Within PBEsol, TiSnPb2O6 [Imm2] is found to have a hole effective mass (harmonic mean over directions) of 0.626 m₀.